First-principles data

According to r2SCAN+SOC, Zr6NbMoC8 (C2/m) has an electronic density of states near the Fermi level (within about 0.4 eV) of 0.236 states/eV per atom.
At the r2SCAN level, tetragonal MgIrZn(110) (I4mm) (film 8.9 angstroms in thickness) shows an average nearest-neighbor distance of 2.555 Å, a slab thickness d between the centres of the outermost atoms of 7.250 Å and a shortest interatomic distance d_min of 2.461 Å.
At the HSE06 level, a neutral Pd vacancy (VPd) (13-fold site) in triclinic Pd5Al2 (P-1) (28-site supercell, μ_Al at the Al-rich limit) (remark: doubtful: it includes the strain energy of another functional's geometry) shows a defect formation enthalpy ΔH_f of 0.69 eV.
According to r2SCAN+D3(BJ), rhombohedral CsCO3(11-20) (R-3c) (film 8.9 angstroms in thickness) has a surface energy per unit area of 0.20 J/m^2.
At the HSE06 level, an In-on-Mg substitution (InMg) (site 2 of 2) in orthorhombic Mg3Zn4O7 (Imm2) (on 1 of 6 sublattice sites) (remark: doubtful: it includes the strain energy of another functional's geometry) shows a substitution energy E_sub of 3.81 eV.
At the HSE06 level, the (11-20) surface of C40 TiSi2 (P6222) (8.6 Å film) shows a vacuum work function of 4.06 eV. In the lab, TiSi2 (Fddd) shows a work function of 4 eV (approximate mid-value of reported values).
At the PET-OMAD-S (machine-learned potential) level, Sb substituting for Se (site 4 of 4) in TiSnPt2Se8 (P-1) (1 in 16) (remark: doubtful: it includes the strain energy of another functional's geometry) shows a substitution energy E_sub of 1.18 eV.
At the r2SCAN level, a neutral native N interstitial (N(i)) in hexagonal Y4ZnN3 (P63/mmc) (48-atom simulation cell) shows a displacement d_max of the most displaced host atom of 0.161 Å.